First-principles data

With r2SCAN+rVV10, we obtain for a neutral iodine vacancy defect in cesium calcium iodide (space group R-3c, rhombohedral) (30-atom cell, from the pure elements) (remark: doubtful: it includes the strain energy of another functional's geometry) a defect formation energy of 4.15 eV.
Calculations on a neutral S vacancy (site 1 of 3) in TaSnS3Se (space group P3m1) (24-atom cell, from the pure elements) with rVV10 yield a defect formation energy of 3.01 eV.
Calculations on a neutral oxygen vacancy defect in K2TiRuO6 (space group Fm-3m, cubic) (40-atom cell, from the pure elements) with MACE-MPA-0 (machine-learned potential) yield a defect formation energy of 1.59 eV.
With hybrid DFT (HSE06), we obtain for a neutral indium vacancy defect (site 2 of 5) in In2PAs (space group Pmm2, orthorhombic) (32-atom cell, from the pure elements) (remark: doubtful: it includes the strain energy of another functional's geometry) a defect formation energy of 5.11 eV.
With DFT (r2SCAN), we obtain for a neutral nickel vacancy defect in Ni2CuSn (space group P4/mmm, tetragonal) (32-atom cell, from the pure elements) a defect formation energy of 0.74 eV.
With DFT (PBEsol), we obtain for a neutral arsenic vacancy defect (site 2 of 5) in InGaAl3As5 (space group Cm, monoclinic) (30-atom cell, from the pure elements) a defect formation energy of 3.76 eV.
With DFT (r2SCAN), we obtain for neutral interstitial carbon in MnHfAs2 (space group P-3m1, trigonal) (32-atom cell, from the pure elements) a defect formation energy of 2.30 eV.
Calculations on a neutral gold vacancy defect (site 3 of 4) in PdAu9Ag2 (space group P4/mmm, tetragonal) (24-atom cell, from the pure elements) with hybrid DFT (HSE06) (remark: doubtful: it includes the strain energy of another functional's geometry) yield a defect formation energy of 0.62 eV.
With AM05, we obtain for a neutral lead vacancy defect (site 2 of 2) in LiFePb2O6 (space group R3, rhombohedral) (40-atom cell, from the pure elements) (remark: doubtful: it includes the strain energy of another functional's geometry) a defect formation energy of 3.54 eV.
Calculations on neutral aluminum on the silver site (site 1 of 3) in Ba2Ag4Ga3Al (space group C222, orthorhombic) (30-atom cell, from the pure elements) with AM05 (remark: doubtful: it includes the strain energy of another functional's geometry) yield a defect formation energy of -0.38 eV.
Calculations on a neutral Ti vacancy in MgTiCu4 (space group F-43m) (24-atom cell, from the pure elements) with rev-vdW-DF2 (remark: doubtful: it includes the strain energy of another functional's geometry) yield a defect formation energy of 0.99 eV.
With optB86b-vdW, we obtain for a neutral Au-on-Cu antisite (next to 12 Cu) in AuCu7 (space group Fm-3m) (32-atom cell, Cu-rich) (remark: doubtful: it includes the strain energy of another functional's geometry) a defect formation energy of -0.31 eV.
Calculations on a neutral titanium vacancy defect (site 2 of 6) in Ti4O (space group Pmmm, orthorhombic) (30-atom cell, Ti-rich) with DFT-LDA (remark: doubtful: it includes the strain energy of another functional's geometry) yield a defect formation energy of 3.76 eV.
Calculations on neutral interstitial fluorine in SnHfGe2O7 (space group C2, monoclinic) (33-atom cell, from the pure elements) with r2SCAN+D3(BJ) yield a defect formation energy of -2.43 eV.
With DFT (r2SCAN), we obtain for neutral gallium on the phosphorus site in Ga7P2As5 (space group I-4m2, tetragonal) (28-atom cell, from the pure elements) a defect formation energy of 2.54 eV.
Calculations on a neutral vanadium vacancy defect in V4PS8 (space group F-43m, cubic) (26-atom cell, from the pure elements) with MACE-MPA-0 (machine-learned potential) yield a defect formation energy of 2.49 eV.
Calculations on a neutral La interstitial in LaInF6 (space group Fm-3m) (32-atom cell, from the pure elements) with DFT (r2SCAN) yield a defect formation energy of -0.03 eV.
With DFT (r2SCAN), we obtain for a neutral iridium vacancy defect (next to 12 Ir) in Ir3Ni (space group P-6m2, hexagonal) (36-atom cell, Ir-rich) a defect formation energy of 0.90 eV.
With DFT (r2SCAN), we obtain for neutral interstitial copper in bismuth(III) selenide (space group P-1, triclinic) (30-atom cell, Bi-rich) a defect formation energy of 0.96 eV.
With PET-OMat-S (machine-learned potential), we obtain for a neutral silicon vacancy defect in SnGeSi2O8 (space group P-4, tetragonal) (48-atom cell, from the pure elements) a defect formation energy of 14.26 eV.
Calculations on a neutral Li-on-Cd antisite (site 2 of 2) in LiCd2AlSe4 (space group I-4) (40-atom cell, from the pure elements) with DFT (r2SCAN) yield a defect formation energy of 0.45 eV.
Calculations on the neutral phosphorus self-interstitial in In5GaP4Sb2 (space group C222, orthorhombic) (24-atom cell, from the pure elements) with DFT (PBEsol) (remark: doubtful: it relaxed to a cell whose proportions differ from the given one's by over 8%) yield a defect formation energy of 2.18 eV.
Calculations on a neutral tin vacancy defect (5-fold site) in La2Ir4AlSn3 (space group P-4m2, tetragonal) (30-atom cell, from the pure elements) with vdW-DF-C09 (remark: doubtful: it includes the strain energy of another functional's geometry) yield a defect formation energy of 2.93 eV.
Calculations on a neutral titanium vacancy defect in Sr2Ti2O5 (space group P4/mmm, tetragonal) (36-atom cell, from the pure elements) with hybrid DFT (HSE06) (remark: doubtful: it includes the strain energy of another functional's geometry) yield a defect formation energy of 2.93 eV.
With hybrid DFT (HSE06), we obtain for a neutral nitrogen vacancy defect (site 4 of 5) in Ga8N7P (space group Cm, monoclinic) (32-atom cell, from the pure elements) (remark: doubtful: it includes the strain energy of another functional's geometry) a defect formation energy of 3.00 eV.
With DFT (PBEsol), we obtain for a neutral Co-on-Ge antisite in Hf4Co7Ge3Si3 (space group R3m) (34-atom cell, from the pure elements) a defect formation energy of 1.59 eV.
Calculations on neutral interstitial carbon in LaRhPdSbAs (space group P4/nmm, tetragonal) (30-atom cell, from the pure elements) with MS-PBEl (remark: doubtful: it includes the strain energy of another functional's geometry) yield a defect formation energy of 3.06 eV.
Calculations on a neutral Ga-on-I antisite (next to 2 Ga, 3 K and 1 Na) in K2NaGaI4 (space group P2/m) (32-atom cell, from the pure elements) with DFT (PBEsol) yield a defect formation energy of 4.35 eV.
Calculations on a neutral scandium vacancy defect in YScAuAg (space group F-43m, cubic) (32-atom cell, from the pure elements) with hybrid DFT (HSE06) (remark: doubtful: it includes the strain energy of another functional's geometry) yield a defect formation energy of 1.65 eV.
Calculations on the neutral tin self-interstitial in Pb2CdSn3S6 (space group P-1, triclinic) (36-atom cell, from the pure elements) with optB88-vdW (remark: doubtful: it includes the strain energy of another functional's geometry) yield a defect formation energy of 4.07 eV.
With DFT (PBEsol), we obtain for a neutral sulfur vacancy defect (next to 1 Hg and 3 Zn) in HgZn2S2Se (space group R3m, rhombohedral) (24-atom cell, from the pure elements) a defect formation energy of 2.15 eV.
Calculations on a neutral cesium vacancy defect in Cs2Pb2STe2 (space group C2/m, monoclinic) (28-atom cell, from the pure elements) with DFT-LDA (remark: doubtful: it includes the strain energy of another functional's geometry) yield a defect formation energy of 2.84 eV.